DFT results

r2SCAN gives an O atom (of a hydroxyl; neighbours Ga at 1.93 Å (which has 4 O), Zn at 2.18 Å (4 O); H at 0.975 Å; 0.98 Å from the defect) at interstitial H (charge +1; as a hydroxyl; nearest metals Ga at 2.4 Å, Zn at 2.5 Å, Zn at 2.7 Å, Zn at 2.7 Å and Zn at 3.2 Å) in amorphous InGaZnO4 of low density (4.75 g/cm³) (remark: not checked against measurements; a learned potential made the glass; without the cell's charged background, about 0.2 eV higher per unit of positive charge; with the core hole its sign may differ) a ΔEB(O 1s, initial state) with respect to the pristine-film O average of 0.96 eV and an initial-state chemical shift of the O 1s XPS binding energy from the same atom's defect-free value of 1.10 eV.

r2SCAN predicts that an O atom (bonded to 4 In; 3.00 Å from the defect) at interstitial H (charge -1; as H on metal; nearest metals In at 1.9 Å, In at 2.3 Å, In at 2.7 Å, In at 3.2 Å and Ga at 3.4 Å) in In-Ga-O in the amorphous phase (In:Ga at. ratio 1:1) (remark: not checked against measurements; a learned potential made the glass; usually not the lowest form at this charge; without the cell's charged background, about 0.2 eV higher per unit of positive charge; with the core hole its sign may differ) has a ΔEB(O 1s, initial state) with respect to the pristine-film O average of 0.03 eV and an initial-state chemical shift of the O 1s XPS binding energy from the same atom's defect-free value of -0.14 eV.

r2SCAN gives an O atom (bonded to 4 In; 3.32 Å from the defect) at interstitial H (charge -1; as a hydroxyl; nearest metals Zn at 2.4 Å, In at 2.5 Å, In at 2.6 Å, In at 2.9 Å and In at 3.1 Å) in amorphous In-Ga-Zn-O (In:Ga:Zn = 5:1:3) (remark: not checked against measurements; a learned potential made the glass; it may ionize in a larger cell; metals trap two of the electrons, and in HSE06 such forms are almost never as stable as charge +1; includes a lasting rearrangement of the glass; without the cell's charged background, about 0.2 eV higher per unit of positive charge; with the core hole its sign may differ) a ΔEB(O 1s, initial state) with respect to the pristine-film O average of 0.30 eV and an initial-state chemical shift of the O 1s XPS binding energy from the same atom's defect-free value of -0.22 eV.

r2SCAN gives an O atom (bonded to 2 In and 1 Ga; 3.93 Å from the defect) at an O vacancy holding two H (charge +2; as one H on metal and a hydroxyl; the missing O was bonded to 1 In and 2 Ga; nearest metals Ga at 1.8 Å, In at 2.1 Å, Ga at 2.2 Å, In at 3.3 Å and Ga at 3.6 Å) in In-Ga-O in the amorphous phase (In:Ga at. ratio 1:2) (remark: not checked against measurements; a learned potential made the glass; the structure isn't a minimum in HSE06; without the cell's charged background, about 0.2 eV higher per unit of positive charge; with the core hole its sign may differ) a ΔEB(O 1s, initial state) with respect to the pristine-film O average of 0.10 eV and an initial-state chemical shift of the O 1s XPS binding energy from the same atom's defect-free value of 0.12 eV.

r2SCAN gives an O atom (bonded to 2 Ga and 2 Zn; 3.65 Å from the defect) at interstitial H (charge +1; as a hydroxyl; nearest metals Ga at 2.3 Å, Zn at 2.5 Å, In at 2.5 Å, Ga at 2.6 Å and Zn at 2.9 Å) in amorphous In-Ga-Zn-O (In:Ga:Zn = 2:1:2) (remark: not checked against measurements; a learned potential made the glass; without the cell's charged background, about 0.2 eV higher per unit of positive charge; with the core hole its sign may differ) a ΔEB(O 1s, initial state) with respect to the pristine-film O average of 0.25 eV and an initial-state chemical shift of the O 1s XPS binding energy from the same atom's defect-free value of 0.45 eV.

r2SCAN gives an O atom (bonded to 1 In and 2 Ga; 2.41 Å from the defect) at interstitial H (charge -1; as a hydroxyl; nearest metals Ga at 2.4 Å, In at 2.7 Å, In at 2.8 Å, Zn at 3.0 Å and In at 3.0 Å) in amorphous In-Ga-Zn oxide (In:Ga:Zn = 1:1:2) (remark: not checked against measurements; a learned potential made the glass; it may ionize in a larger cell; metals trap two of the electrons, and in HSE06 such forms are almost never as stable as charge +1; includes a lasting rearrangement of the glass; without the cell's charged background, about 0.2 eV higher per unit of positive charge; with the core hole its sign may differ) a ΔEB(O 1s, initial state) with respect to the pristine-film O average of 0.06 eV and an initial-state chemical shift of the O 1s XPS binding energy from the same atom's defect-free value of -0.01 eV.

r2SCAN gives an O atom (bonded to 1 In, 1 Ga and 1 Zn; 2.86 Å from the defect) at an O vacancy (charge 0; the missing O was bonded to 3 Ga; nearest metals Ga at 1.4 Å, Ga at 1.6 Å, Ga at 3.3 Å, Zn at 3.3 Å and Zn at 3.3 Å) in amorphous In-Ga-Zn-O (In:Ga:Zn = 1:3:2) (remark: not checked against measurements; a learned potential made the glass; with the core hole its sign may differ) a ΔEB(O 1s, initial state) with respect to the pristine-film O average of -0.04 eV and an initial-state chemical shift of the O 1s XPS binding energy from the same atom's defect-free value of 0.24 eV.

r2SCAN gives an O atom (neighbours Zn at 1.95 Å (which has 4 O), In at 2.11 Å (5 O), In at 2.15 Å (6 O), In at 2.20 Å (6 O); 2.27 Å from the defect) at an O vacancy holding one H (charge +1; as H on metal; the missing O was bonded to 1 In and 3 Zn; nearest metals Zn at 2.0 Å, Zn at 2.1 Å, Zn at 2.4 Å, In at 2.5 Å and In at 3.0 Å) in amorphous In-Ga-Zn-O (In:Ga:Zn = 3:1:1) (remark: not checked against measurements; a learned potential made the glass; without the cell's charged background, about 0.2 eV higher per unit of positive charge; with the core hole its sign may differ) a ΔEB(O 1s, initial state) with respect to the pristine-film O average of 0.48 eV and an initial-state chemical shift of the O 1s XPS binding energy from the same atom's defect-free value of 0.89 eV.

r2SCAN gives an O atom (neighbours Ga at 1.90 Å (which has 4 O), In at 2.11 Å (5 O), In at 2.25 Å (6 O), In at 2.33 Å (6 O)) in In-Ga-O in the amorphous phase (In:Ga at. ratio 3:1) (defect-free, quenched sample 3) (remark: not checked against measurements; a learned potential made the glass) a ΔEB(O 1s, initial state) with respect to the pristine-film O average of 0.42 eV.

r2SCAN gives an O atom (bonded to 2 In and 2 Zn; 3.29 Å from the defect) at interstitial H (charge -1; as a hydroxyl; nearest metals Zn at 2.4 Å, Zn at 2.5 Å, Zn at 2.6 Å, Zn at 2.6 Å and Zn at 2.7 Å) in In-Zn-O in the amorphous phase (In:Zn at. ratio 1:3) (remark: not checked against measurements; a learned potential made the glass; it may ionize in a larger cell; metals trap two of the electrons, and in HSE06 such forms are almost never as stable as charge +1; without the cell's charged background, about 0.2 eV higher per unit of positive charge; with the core hole its sign may differ) a ΔEB(O 1s, initial state) with respect to the pristine-film O average of -0.05 eV and an initial-state chemical shift of the O 1s XPS binding energy from the same atom's defect-free value of 0.01 eV.

r2SCAN predicts that an O atom (bonded to 2 In and 2 Zn; 3.54 Å from the defect) at an O vacancy (charge +2; the missing O was bonded to 3 In and 2 Zn; nearest metals In at 2.0 Å, In at 2.4 Å, Zn at 2.5 Å, Zn at 2.7 Å and In at 2.7 Å) in amorphous In-Zn oxide (In:Zn = 1:1) (remark: not checked against measurements; a learned potential made the glass; without the cell's charged background, about 0.2 eV higher per unit of positive charge; with the core hole its sign may differ) has a ΔEB(O 1s, initial state) with respect to the pristine-film O average of -0.01 eV and an initial-state chemical shift of the O 1s XPS binding energy from the same atom's defect-free value of 0.00 eV.

r2SCAN gives an O atom (bonded to 3 In; to 4 In without the defect; 1.88 Å from the defect) at interstitial H (charge -1; as a hydroxyl; nearest metals In at 2.4 Å, In at 2.5 Å, In at 2.6 Å, In at 2.9 Å and In at 3.1 Å) in amorphous In-Ga-Zn oxide (In:Ga:Zn = 10:1:1) (remark: not checked against measurements; a learned potential made the glass; it may ionize in a larger cell; metals trap two of the electrons, and in HSE06 such forms are almost never as stable as charge +1; without the cell's charged background, about 0.2 eV higher per unit of positive charge; with the core hole its sign may differ) a ΔEB(O 1s, initial state) with respect to the pristine-film O average of -0.42 eV and an initial-state chemical shift of the O 1s XPS binding energy from the same atom's defect-free value of -0.41 eV.

r2SCAN gives an O atom (bonded to 2 In, 1 Ga and 1 Zn; 3.07 Å from the defect) at interstitial H (charge -1; as H on metal; nearest metals In at 1.8 Å, In at 1.9 Å, Ga at 2.8 Å, In at 3.4 Å and Ga at 3.5 Å) in amorphous In-Ga-Zn-O (In:Ga:Zn = 2:1:1) (remark: not checked against measurements; a learned potential made the glass; usually not the lowest form at this charge; without the cell's charged background, about 0.2 eV higher per unit of positive charge; with the core hole its sign may differ) a ΔEB(O 1s, initial state) with respect to the pristine-film O average of 0.08 eV and an initial-state chemical shift of the O 1s XPS binding energy from the same atom's defect-free value of 0.36 eV.

r2SCAN gives an O atom (bonded to 4 In; 2.90 Å from the defect) at an O vacancy (charge 0; the missing O was bonded to 3 In; nearest metals In at 1.5 Å, In at 1.8 Å, In at 3.0 Å, In at 3.6 Å and In at 3.7 Å) in amorphous In2O3 (remark: not checked against measurements; a learned potential made the glass; with the core hole its sign may differ) a ΔEB(O 1s, initial state) with respect to the pristine-film O average of -0.01 eV and an initial-state chemical shift of the O 1s XPS binding energy from the same atom's defect-free value of -0.08 eV.

r2SCAN predicts that an O atom (bonded to 2 In and 1 Ga; 3.21 Å from the defect) at an O vacancy (charge +2; the missing O was bonded to 1 In, 1 Ga and 1 Zn; nearest metals Zn at 2.0 Å, Ga at 2.5 Å, In at 2.5 Å, Zn at 3.2 Å and Ga at 3.6 Å) in amorphous In-Ga-Zn oxide (In:Ga:Zn = 4:2:3) (remark: not checked against measurements; a learned potential made the glass; without the cell's charged background, about 0.2 eV higher per unit of positive charge; with the core hole its sign may differ) has a ΔEB(O 1s, initial state) with respect to the pristine-film O average of -0.30 eV and an initial-state chemical shift of the O 1s XPS binding energy from the same atom's defect-free value of 0.32 eV.

r2SCAN predicts that an O atom (bonded to 1 In, 2 Ga and 1 Zn; to 2 Ga and 1 Zn without the defect; 2.41 Å from the defect) at interstitial H (charge -1; as H on metal; nearest metals Ga at 1.7 Å, Zn at 1.7 Å, Ga at 2.5 Å, Zn at 2.7 Å and Ga at 3.0 Å) in amorphous In-Ga-Zn-O (In:Ga:Zn = 1:2:1) (remark: not checked against measurements; a learned potential made the glass; usually not the lowest form at this charge; includes a lasting rearrangement of the glass; without the cell's charged background, about 0.2 eV higher per unit of positive charge; with the core hole its sign may differ) has a ΔEB(O 1s, initial state) with respect to the pristine-film O average of 0.40 eV and an initial-state chemical shift of the O 1s XPS binding energy from the same atom's defect-free value of 0.18 eV.

r2SCAN gives an O atom (bonded to 3 Ga; 3.65 Å from the defect) at interstitial H (charge -1; as H on metal; nearest metals Ga at 1.7 Å, Ga at 1.8 Å, Ga at 2.6 Å, Ga at 3.2 Å and Ga at 3.4 Å) in amorphous Ga2O3 (remark: not checked against measurements; a learned potential made the glass; usually not the lowest form at this charge; without the cell's charged background, about 0.2 eV higher per unit of positive charge; with the core hole its sign may differ) a ΔEB(O 1s, initial state) with respect to the pristine-film O average of -0.32 eV and an initial-state chemical shift of the O 1s XPS binding energy from the same atom's defect-free value of -0.30 eV.

r2SCAN predicts that an O atom (bonded to 3 In and 1 Zn; 2.59 Å from the defect) at an O vacancy holding one H (charge +1; as H on metal; the missing O was bonded to 3 In; nearest metals In at 2.0 Å, In at 2.3 Å, In at 2.5 Å, Zn at 3.6 Å and In at 3.7 Å) in amorphous In-Ga-Zn oxide (In:Ga:Zn = 3:1:2) (remark: not checked against measurements; a learned potential made the glass; without the cell's charged background, about 0.2 eV higher per unit of positive charge; with the core hole its sign may differ) has a ΔEB(O 1s, initial state) with respect to the pristine-film O average of 0.10 eV and an initial-state chemical shift of the O 1s XPS binding energy from the same atom's defect-free value of 0.33 eV.

r2SCAN gives an O atom (bonded to 3 In; 2.86 Å from the defect) at an O vacancy (charge +2; the missing O was bonded to 2 In and 1 Ga; nearest metals In at 2.2 Å, Ga at 2.3 Å, In at 2.6 Å, In at 3.0 Å and Ga at 3.4 Å) in amorphous In-Ga-Zn-O (In:Ga:Zn = 3:2:1) (remark: not checked against measurements; a learned potential made the glass; without the cell's charged background, about 0.2 eV higher per unit of positive charge; with the core hole its sign may differ) a ΔEB(O 1s, initial state) with respect to the pristine-film O average of 0.36 eV and an initial-state chemical shift of the O 1s XPS binding energy from the same atom's defect-free value of 0.39 eV.

r2SCAN predicts that an O atom (bonded to 2 Ga and 2 Zn; 3.79 Å from the defect) at interstitial H (charge +1; as a hydroxyl; nearest metals Zn at 2.3 Å, Ga at 2.4 Å, Ga at 2.7 Å, Zn at 2.8 Å and Zn at 3.2 Å) in amorphous In-Ga-Zn-O (In:Ga:Zn = 1:1:4) (remark: not checked against measurements; a learned potential made the glass; includes a lasting rearrangement of the glass; without the cell's charged background, about 0.2 eV higher per unit of positive charge; with the core hole its sign may differ) has a ΔEB(O 1s, initial state) with respect to the pristine-film O average of 0.41 eV and an initial-state chemical shift of the O 1s XPS binding energy from the same atom's defect-free value of -0.05 eV.

r2SCAN predicts that an O atom (bonded to 4 In; 2.49 Å from the defect) at an O vacancy (charge 0; the missing O was bonded to 4 In; nearest metals In at 1.7 Å, In at 1.9 Å, In at 2.4 Å, In at 2.7 Å and In at 3.5 Å) in amorphous In-Ga-Zn-O (In:Ga:Zn = 4:1:1) (remark: not checked against measurements; a learned potential made the glass; with the core hole its sign may differ) has a ΔEB(O 1s, initial state) with respect to the pristine-film O average of 0.04 eV and an initial-state chemical shift of the O 1s XPS binding energy from the same atom's defect-free value of 0.21 eV.

r2SCAN predicts that an O atom (bonded to 1 In and 2 Ga; 3.21 Å from the defect) at an O vacancy (charge +2; the missing O was bonded to 1 In and 2 Ga; nearest metals Ga at 2.0 Å, In at 2.4 Å, Ga at 2.5 Å, Ga at 3.4 Å and Ga at 3.7 Å) in In-Ga-O in the amorphous phase (In:Ga at. ratio 1:5) (remark: not checked against measurements; a learned potential made the glass; the structure isn't a minimum in HSE06; includes a lasting rearrangement of the glass; without the cell's charged background, about 0.2 eV higher per unit of positive charge; with the core hole its sign may differ) has a ΔEB(O 1s, initial state) with respect to the pristine-film O average of 0.79 eV and an initial-state chemical shift of the O 1s XPS binding energy from the same atom's defect-free value of 0.43 eV.

r2SCAN gives an O atom (bonded to 1 In and 3 Zn; 3.42 Å from the defect) at interstitial H (charge -1; as H on metal; nearest metals Zn at 1.6 Å, In at 2.0 Å, Zn at 2.3 Å, Zn at 2.8 Å and In at 3.3 Å) in In-Zn-O in the amorphous phase (In:Zn at. ratio 1:2) (remark: not checked against measurements; a learned potential made the glass; usually not the lowest form at this charge; without the cell's charged background, about 0.2 eV higher per unit of positive charge; with the core hole its sign may differ) a ΔEB(O 1s, initial state) with respect to the pristine-film O average of 0.13 eV and an initial-state chemical shift of the O 1s XPS binding energy from the same atom's defect-free value of -0.07 eV.

r2SCAN predicts that an O atom (bonded to 3 Ga; to 3 Ga and 1 Zn without the defect; 3.78 Å from the defect) at interstitial H (charge -1; as a hydroxyl; nearest metals Ga at 2.3 Å, Zn at 2.8 Å, Ga at 3.0 Å, Ga at 3.1 Å and Ga at 3.1 Å) in amorphous Ga-Zn oxide (Ga:Zn = 5:1) (remark: not checked against measurements; a learned potential made the glass; metals trap two of the electrons, and in HSE06 such forms are almost never as stable as charge +1; without the cell's charged background, about 0.2 eV higher per unit of positive charge; with the core hole its sign may differ) has a ΔEB(O 1s, initial state) with respect to the pristine-film O average of -0.23 eV and an initial-state chemical shift of the O 1s XPS binding energy from the same atom's defect-free value of -0.33 eV.

r2SCAN predicts that an O atom (bonded to 2 Ga and 2 Zn; 3.11 Å from the defect) at an O vacancy (charge 0; the missing O was bonded to 1 In and 2 Zn; nearest metals Zn at 1.6 Å, Zn at 1.7 Å, In at 1.9 Å, Zn at 3.0 Å and Zn at 3.0 Å) in amorphous In-Ga-Zn-O (In:Ga:Zn = 1:3:6) (remark: not checked against measurements; a learned potential made the glass; with the core hole its sign may differ) has a ΔEB(O 1s, initial state) with respect to the pristine-film O average of 0.54 eV and an initial-state chemical shift of the O 1s XPS binding energy from the same atom's defect-free value of 0.01 eV.